monoclinic HfO2 [P21/c], Pd on Hf's site, net spin 0 μB at charge 0 and 1 μB at charge -1 / HISS (remark: the host also self-traps holes; such values missed their lab check) / vertical luminescence energy for valence-band hole capture, initial defect charge -1 1.35 eV / vertical absorption energy for exciting a valence band electron to the defect at charge 0 4.05 eV